{"formula": "monoclinic C8H10", "sg": "P21/c", "xc": "rev-vdW-DF2", "theoretical smallest direct gap [eV]": 4.306}